Formula	System	Functional	Remark	d_min(Hf–O) [Å]	Longest Hf-O bond distance [Å]	Length of the Hf-F bond to the adsorbed species [Å]
hydroxylated monoclinic HfO2(-111), with 2.3 terminal OH, 2.3 bridging OH and 2.3 H2O per nm²	surface Hf atom (bonded to 7 O, and to F of the adsorbate; 2.4 Å below the adsorbate-free surface's top heavy atom) beside intact adsorbed MoF6, coverage 0.76 per nm²	r2SCAN+rVV10	a bond of the surface opens	1.99	2.41	2.40